Calculated properties

In5P4Sb (I-4) | HISS | volume per atom: 26.8 Å^3/atom
Nb8TiHf (Cmmm), (010)-plane biaxial strain: +3% | HSE06 | volume per atom: 18.6 Å^3/atom